First-principles data

compound  system  method  remark  result
amorphous In-Ga oxide (In:Ga = 2:1)  O atom (bonded to 3 In; 3.82 Å from the defect) at interstitial H (charge -1; as H on metal; nearest metals In at 1.7 Å, In at 2.7 Å, In at 2.9 Å, In at 3.3 Å and In at 3.4 Å)  r2SCAN  such values missed their lab check; a learned potential made the glass; usually not the lowest form at this charge; includes a lasting rearrangement of the glass  ¹⁷O C_Q 5.09 MHz; asymmetry parameter of the nuclear quadrupole interaction 0.42
amorphous InGaO_x (In/Ga = 3/1)  O atom (bonded to 4 In; 2.77 Å from the defect) at an O vacancy holding one H (charge +1; as H on metal; the missing O was bonded to 3 In and 1 Ga; nearest metals In at 2.0 Å, In at 2.1 Å, Ga at 2.1 Å, In at 2.7 Å and Ga at 3.7 Å)  HSE06 on r2SCAN geometries  such values missed their lab check; a learned potential made the glass  ¹⁷O C_Q -2.91 MHz
amorphous InZnO_x (In/Zn = 1/5)  O atom (bonded to 1 In and 3 Zn; 2.97 Å from the defect) at an O vacancy (charge 0; the missing O was bonded to 4 Zn; nearest metals Zn at 1.6 Å, Zn at 1.7 Å, Zn at 1.8 Å, Zn at 2.0 Å and Zn at 3.4 Å)  HSE06 on r2SCAN geometries  such values missed their lab check; a learned potential made the glass  ¹⁷O C_Q 2.98 MHz
amorphous InGaO_x (In/Ga = 1/2)  O atom (bonded to 1 In and 2 Ga; 2.79 Å from the defect) at an O vacancy (charge 0; the missing O was bonded to 3 Ga; nearest metals Ga at 1.6 Å, Ga at 2.0 Å, Ga at 2.1 Å, In at 3.3 Å and Ga at 3.4 Å)  LAK on r2SCAN geometries  such values missed their lab check; a learned potential made the glass; includes a lasting rearrangement of the glass  ¹⁷O C_Q -2.20 MHz
amorphous GaZnO_x (Ga/Zn = 1/5)  O atom (bonded to 5 Zn; to 4 Zn without the defect; 3.26 Å from the defect) at an O vacancy (charge 0; the missing O was bonded to 1 Ga and 3 Zn; nearest metals Zn at 1.5 Å, Zn at 1.6 Å, Zn at 1.6 Å, Ga at 2.6 Å and Zn at 3.2 Å)  r2SCAN  such values missed their lab check; a learned potential made the glass  ¹⁷O C_Q 1.62 MHz; asymmetry parameter of the nuclear quadrupole interaction 0.80
amorphous GaZnO_x (Ga/Zn = 1/1)  O atom (bonded to 2 Ga and 1 Zn; 3.69 Å from the defect) at interstitial H (charge +1; as a hydroxyl; nearest metals Ga at 2.4 Å, Ga at 2.4 Å, Zn at 2.5 Å, Zn at 2.6 Å and Zn at 2.9 Å)  LAK on r2SCAN geometries  such values missed their lab check; a learned potential made the glass  ¹⁷O C_Q 5.76 MHz
amorphous 2:3:1 indium-gallium-zinc oxide  O atom (bonded to 2 In, 1 Ga and 1 Zn; 2.79 Å from the defect) at interstitial H (charge +1; as a hydroxyl; nearest metals Ga at 2.3 Å, Ga at 2.6 Å, In at 2.6 Å, In at 3.0 Å and Ga at 3.0 Å)  r2SCAN  such values missed their lab check; a learned potential made the glass  ¹⁷O C_Q 1.64 MHz; asymmetry parameter of the nuclear quadrupole interaction 0.85
a-Ga2O3  O atom (bonded to 3 Ga; 3.59 Å from the defect) (the lower in coupling of 2 such) at interstitial H (charge -1; as a hydroxyl; nearest metals Ga at 2.4 Å, Ga at 2.5 Å, Ga at 2.7 Å, Ga at 2.9 Å and Ga at 3.2 Å)  LAK on r2SCAN geometries  such values missed their lab check; a learned potential made the glass; metals trap two of the electrons; includes a lasting rearrangement of the glass  ¹⁷O C_Q -4.83 MHz
amorphous 1:4:1 indium-gallium-zinc oxide  O atom (bonded to 1 In, 2 Ga and 1 Zn; 3.58 Å from the defect) at an O vacancy (charge +2; the missing O was bonded to 2 In and 1 Ga; nearest metals In at 2.3 Å, Ga at 2.7 Å, In at 2.8 Å, Ga at 3.1 Å and Ga at 3.3 Å)  HSE06 on r2SCAN geometries  such values missed their lab check; a learned potential made the glass  ¹⁷O C_Q -4.58 MHz
amorphous 3:1:2 indium-gallium-zinc oxide  O atom (bonded to 2 In and 1 Ga; 2.56 Å from the defect) at an O vacancy holding two H (charge +2; as one H on metal and a hydroxyl; the missing O was bonded to 4 In; nearest metals In at 2.1 Å, In at 2.3 Å, In at 2.3 Å, In at 2.6 Å and Ga at 3.5 Å)  HSE06 on r2SCAN geometries  such values missed their lab check; a learned potential made the glass  ¹⁷O C_Q 5.48 MHz
amorphous 1:2:1 indium-gallium-zinc oxide  O atom (bonded to 1 In, 2 Ga and 1 Zn; 3.71 Å from the defect) at an O vacancy with one H 3.9 Å away (charge -1; as H on metal; the missing O was bonded to 1 In, 2 Ga and 1 Zn; the metals nearest to the vacant site are Ga at 1.8 Å, In at 2.0 Å, In at 2.2 Å, Zn at 2.5 Å and In at 3.2 Å)  r2SCAN  such values missed their lab check; a learned potential made the glass; the structure isn't a minimum in HSE06; metals trap two of the electrons, and in HSE06 such forms are almost never as stable as charge +1  ¹⁷O C_Q 4.23 MHz; asymmetry parameter of the nuclear quadrupole interaction 0.50
amorphous 1:1:4 indium-gallium-zinc oxide  O atom (bonded to 2 In and 2 Zn; 3.05 Å from the defect) (the lower in coupling of 2 such) at an O vacancy holding one H (charge -1; as H on metal; the missing O was bonded to 1 In, 1 Ga and 2 Zn; nearest metals Ga at 1.9 Å, Zn at 2.1 Å, In at 2.4 Å, Zn at 2.6 Å and In at 3.3 Å)  LAK on r2SCAN geometries  such values missed their lab check; a learned potential made the glass; it may ionize in a larger cell; metals trap two of the electrons, and in HSE06 such forms are almost never as stable as charge +1  ¹⁷O C_Q 1.76 MHz
amorphous GaZnO_x (Ga/Zn = 2/1)  O atom (bonded to 2 Ga and 1 Zn; 3.03 Å from the defect) at an O vacancy with one H 2.3 Å away (charge -1; as H on metal; the missing O was bonded to 2 Ga and 1 Zn; the metals nearest to the vacant site are Zn at 1.2 Å, Ga at 1.7 Å, Ga at 2.5 Å, Ga at 3.0 Å and Ga at 3.1 Å)  r2SCAN  such values missed their lab check; a learned potential made the glass; metals trap two of the electrons  ¹⁷O C_Q 5.55 MHz; asymmetry parameter of the nuclear quadrupole interaction 0.43
amorphous In-Ga-Zn oxide (In:Ga:Zn = 10:1:1)  O atom (bonded to 4 In; 3.77 Å from the defect) at an O vacancy with one H 2.5 Å away (charge -1; as H on metal; the missing O was bonded to 2 In and 1 Ga; the metals nearest to the vacant site are In at 1.4 Å, Ga at 1.6 Å, In at 2.2 Å, In at 3.2 Å and In at 3.5 Å)  r2SCAN  such values missed their lab check; a learned potential made the glass; metals trap two of the electrons, and in HSE06 such forms are almost never as stable as charge +1  ¹⁷O C_Q 1.06 MHz; asymmetry parameter of the nuclear quadrupole interaction 0.60
amorphous InGaO_x (In/Ga = 1/5)  O atom (bonded to 1 In and 2 Ga; 3.18 Å from the defect) at interstitial H (charge -1; as H on metal; nearest metals Ga at 1.6 Å, Ga at 2.3 Å, Ga at 2.4 Å, Ga at 2.8 Å and Ga at 3.0 Å)  LAK on r2SCAN geometries  such values missed their lab check; a learned potential made the glass; usually not the lowest form at this charge  ¹⁷O C_Q 4.27 MHz
amorphous InZnO_x (In/Zn = 5/1)  O atom (bonded to 4 In at 2.07 to 2.36 Å) (the lower in coupling of 2 such), defect-free, quenched sample 3  r2SCAN with semicore states  such values missed their lab check; a learned potential made the glass  ¹⁷O C_Q 2.10 MHz